Computed values

fergusonite YNbO4
functional: G₀W₀@r2SCAN, before the exciton
computed G₀W₀ quasiparticle gap (excitonic effects neglected): 5.68 eV

orthorhombic LiLu2NbO6 (space group Pmn21)
functional: r2SCAN
density ρ: 7.11 g/cm3
E_coh per atom: 6.70 eV/atom

rhombohedral K5Ag3F12 (space group R-3)
functional: r2SCAN
magnetic moment per atom: 0.0 μB/atom

Cr3IrO6F2 (space group Cmmm), double counting: following, kelvin: 600
functional: PBEsol+DMFT at 600 K, paramagnetic
gap in the paramagnetic DMFT spectral function: 0.0 eV
DMFT long-time local moment along one axis in the paramagnetic state, maximum over sites: 2.8 μB
maximum DMFT instantaneous local moment √⟨m_z²⟩: 3.01 μB

rhombohedral KIO3 (space group R3)
functional: r2SCAN
magnetic moment per atom: 0.0 μB/atom

tetragonal LaOsSi (space group P4/nmm)
functional: r2SCAN+rVV10
density ρ: 9.23 g/cm3
E_coh per atom: 6.57 eV/atom
DOS at the Fermi level: 0.719 per eV per atom

monoclinic SnBr2 (space group C2/m)
functional: rVV10
density ρ: 4.79 g/cm3
measured: SnBr2 (Pnma): density = 4.92 g/cm³

monoclinic Tl2WO4 (space group C2)
functional: r2SCAN+rVV10
density ρ: 8.29 g/cm3
E_coh per atom: 5.26 eV/atom
measured: Tl2WO4 (hexagonal): density = 7.854 g/cm³

hexagonal K6VBiTe3 (space group P63mc)
functional: r2SCAN
remark: the magnetic order is undecided
magnetic moment per atom: 0.2 μB/atom

chalcopyrite CdSiAs2
functional: r2SCAN
formation energy from the elements: -0.2 eV/atom
measured: formation enthalpy = -74.5 kJ/mol

monoclinic CsHgSbTe3 (space group P21/m)
functional: HSE06
computed band gap Eg: 1.4 eV

monoclinic Na3Mn2SbO6 (space group C2/m)
functional: PBE
largest local moment: 4.12 μB
magnetisation μ0M: 0.00 T
ferromagnetic stabilization energy relative to the lowest competing magnetic order: -53 meV per magnetic atom

EuCdBr4 (space group P2/m)
functional: r2SCAN+rVV10
remark: the magnetic order is undecided
largest local moment: 6.88 μB
magnetisation μ0M: 0.43 T
modulus of the electron spin polarization P(EF): 83 %
ferromagnetic stabilization energy relative to the lowest competing magnetic order: 0.0 meV per magnetic atom

tetragonal CsFeTaTe4 (space group I-4)
functional: r2SCAN
computed minimum direct band gap: 0.52 eV

hexagonal TaC (space group P63/mmc)
functional: r2SCAN
density ρ: 14.45 g/cm3
E_coh per atom: 8.36 eV/atom
DOS at the Fermi level: 0.298 per eV per atom
measured: TaC (Fm-3m): density = 14.4 g/cm³ (X-ray); TaC (cubic, Fm-3m): cohesive energy = 8.51 eV per atom (atomization energy from thermochemical data at 298 K)

cubic CrSeBr (space group F-43m)
functional: PBE
atomic volume: 25 Å3/atom

Zr2Ge (space group I4/mmm)
functional: r2SCAN
density ρ: 7.06 g/cm3
signed distance to the hull of all other phases (positive above): 57 meV atom⁻¹
E_coh per atom: 5.84 eV/atom
DOS at the Fermi level: 0.52 per eV per atom

triclinic CuNiF6 (space group P-1)
functional: HSE06
largest local moment: 1.28 μB
magnetisation μ0M: 0.13 T

tetragonal ordered Mg0.5Cd0.5Pd (space group I4/mmm)
functional: r2SCAN
atomic volume: 16 Å3/atom

monoclinic NaBr2 (space group C2/m)
functional: r2SCAN
density ρ: 3.31 g/cm3
signed distance to the hull of all other phases (positive above): 26 meV atom⁻¹

tetragonal NaOCN (space group I-4)
functional: PBE
computed band gap Eg: 4.5 eV

tetragonal Na2CoP2O7
functional: r2SCAN
atomic volume: 13 Å3/atom

Pt4Sn6As3Te3 (space group R3)
functional: r2SCAN
magnetic moment per atom: 0.0 μB/atom

trigonal GeAs4Te7 (space group P-3m1)
functional: evGW0 from PBE
evGW0 direct band gap: 0.47 eV

trigonal Na2Mg3C6Cl8 (space group P-3m1)
functional: r2SCAN+rVV10
formation energy from the elements: -1.5 eV/atom

Cs2LiInF6 (space group Fm-3m)
functional: r2SCAN
remark: without LO-TO splitting
top zone-centre optical mode: 455 cm^-1

Mn3Fe9B2P4 (space group P-62m)
functional: PBE
magnetic moment per atom: 1.4 μB/atom

trigonal Mn2CuBe6 (space group P-3m1)
functional: r2SCAN
formation energy from the elements: -0.2 eV/atom

hexagonal BaPbHgF6 (space group P-6)
functional: PBE0
computed minimum direct band gap: 5.41 eV
density ρ: 7.96 g/cm3

Cs2AlCrF6 (space group Fm-3m)
functional: r2SCAN+U
computed minimum direct band gap: 0.91 eV

hexagonal TiSiO4 (space group P6422)
functional: PBE
magnetic moment per atom: 0.0 μB/atom

orthorhombic BaMgSiS4 (space group I222)
functional: r2SCAN+rVV10
computed band gap Eg: 3.8 eV